Calculated properties

CBiO<sub>3</sub> [R-3m]
functional: DFT-LDA
volume: 12.8 A^3/atom

InGaAl2N4 [R3m], -3.6% biaxial strain in the (0001) plane
functional: SCAN+rVV10
volume: 11.2 A^3/atom